## Cu2PtNi (Cmmm)
DFT (r2SCAN) results
mean Fermi velocity: 3.731 10⁵ m/s
largest spin moment on one atom: 0.790 μB

## PbSiGe2 (P3m1), +1.5% biaxial strain in the (0001) plane, other dimensions held
DFT (r2SCAN) results
remark: doubtful
mean Fermi velocity: 3.749 10⁵ m/s

## PdPtSTe (Pmm2)
DFT (PBEsol) results
mean Fermi velocity: 3.167 10⁵ m/s

## PdAgCuBi (P3m1)
DFT (PBEsol) results
remark: doubtful
mean Fermi velocity: 7.408 10⁵ m/s

## MnCoPdNi (Pmmm), (001) in-plane biaxial strain of +1%
DFT (r2SCAN) results
remark: doubtful
mean Fermi velocity: 4.665 10⁵ m/s

## CsCl-type MnRh
r²SCAN+rVV10 results
remark: doubtful
mean Fermi velocity: 4.050 10⁵ m/s

## D022 vanadium trialuminide
DFT (PBEsol) results
mean Fermi velocity: 2.135 10⁵ m/s

## SrIn2 (P6/mmm)
SCAN results
remark: doubtful
mean Fermi velocity: 6.743 10⁵ m/s

## HfVCN (P3m1)
DFT (PBEsol) results
mean Fermi velocity: 4.377 10⁵ m/s

## AuCu3-type LaBi3
AM05 results
remark: doubtful
mean Fermi velocity: 8.306 10⁵ m/s

## PtCu (Cmmm)
DFT (r2SCAN) results
mean Fermi velocity: 7.971 10⁵ m/s

## PdNiAuZn (F-43m)
DFT (PBEsol) results
mean Fermi velocity: 4.963 10⁵ m/s

## AuAg3 (Cmmm), -1.5% uniaxial strain along [001]
DFT (PBE) results
remark: doubtful
mean Fermi velocity: 11.81 10⁵ m/s

## IrAgCu (P3m1)
DFT (PBEsol) results
remark: doubtful
mean Fermi velocity: 3.826 10⁵ m/s

## TiCo2Be (Fm-3m), +2.25% biaxial strain in the (110) plane, other dimensions held
DFT (PBEsol) results
mean Fermi velocity: 3.183 10⁵ m/s
energy relative to the unstrained cell: 14.57 meV/atom
mean in-plane stress, positive in tension: 9.868 GPa

## Hf2PtCu (P4/mmm)
DFT (LDA) results
mean Fermi velocity: 3.486 10⁵ m/s